interstitial H in the GeO2/Ge(001) interface region (0.3 Å into the amorphous GeO2 from interface 2, bonded to 1 O at charge +1, bonded to 1 Ge at charge -1) was studied in HSE (remark: one site in one model; a metastable level; its rebonding leaves an atom further out short of a bond; this method missed its lab check), where its vertical level above valence band of Ge (charge 0 to -1) equals 0.73 eV, its relaxation energy after the vertical transition (charge 0 to -1) equals 0.37 eV and its mass-weighted displacement ΔQ between the charge states (0/-1) equals 6.3 amu^½ Å. Within HSE, a germanium vacancy close to the Ge(001)/HfO2 interface (3.2 Å into the Ge from interface 1, the upper (001) face of Ge against HfO2, at a site bonded to 4 Ge) (remark: one site in one model; includes a wider rearrangement of the stack; an unsure charge correction; this method missed its lab check) is found to have a vertical level above valence band of Ge (charge +2 to +1) of 0.70 eV, a relaxation energy after the vertical transition (charge +2 to +1) of 0.15 eV, a vertical level above valence band of Ge (charge +1 to +2) of 0.43 eV, a relaxation energy after the vertical transition (charge +1 to +2) of 0.12 eV and a mass-weighted displacement ΔQ between the charge states (+2/+1) of 2.8 amu^½ Å.